Computed values

compound	space group	system	method	remark	result
NbMnCoAl	F-43m	-0.5% biaxial strain in the (001) plane	DFT-PBE	doubtful: it includes the strain energy of another functional's geometry	strain energy per atom 3.885 meV per atom
In2MgO4	#227	on the lattice of CdIn2O4	PET-OMat-S (machine-learned potential)	without LO-TO splitting	highest Γ-point phonon frequency 498 1/cm
Cd4SSe2Te	#156	-	PET-MAD-S 1.6 (machine-learned potential)	-	enthalpy of formation -0.7 eV per atom
Ag2CMg2S	#99	-	AM05	-	effective mass of electrons 0.14 m_e
CaCd	Pm-3m	on the lattice of SrCd	DFT (r2SCAN)	without LO-TO splitting	highest Γ-point phonon frequency 105 1/cm
AsLi2PS6	#8	+3% biaxial strain in the (100) plane	PET-OMat-S+D3(BJ) (machine-learned potential)	-	strain energy per atom 4.686 meV per atom; ⟨σ_∥⟩ (tension positive) 1.203 GPa
As2Ga3In3N4	#8	+1% biaxial strain in the (001) plane	DFT-PBEsol	doubtful	strain energy per atom 1.336 meV per atom
Ga2PAs	R3m	on the lattice of In2PAs	GFN1-xTB (tight binding)	-	lowest optical-branch frequency at the BZ center (negative for an imaginary mode) 65.91 1/cm
ClFPb	#194	-0.5% uniaxial strain along [0001]	DFT-PBE	-	directional harmonic mean hole mass ⟨1/m_h*⟩⁻¹ 1.046 m_e; strain energy per atom 0.078 meV per atom; uniaxial stress (tension positive) -0.155 GPa
Al4AsSb3	#160	+2% biaxial strain in the (0001) plane	DFT-PBE	-	strain energy per atom 7.923 meV per atom; ⟨σ_∥⟩ (tension positive) 2.148 GPa
GaS	-	2D sheet	DFT (LDA)	-	computed electronic band gap 2.2 eV
AlAs2Ga2P	#156	-	r2SCAN+D3(BJ)-ATM	-	effective mass of electrons 0.13 m_e
S3SeW2	-	2D sheet, on the lattice of Re2S3Se	RPBE	-	computed E_g^dir 1.775 eV
GeHfO3	#38	-	DFT (r2SCAN)	-	computed E_g^dir 3.371 eV
Te2V	-	2D sheet	WC	doubtful	total magnetic moment per atom 0.2 μB/atom
Ge2Mn4Sm	#58	-	DFT-PBE	-	cell parameter a 6.872 Å; unit-cell edge length b 7.871 Å; lattice constant c 4.007 Å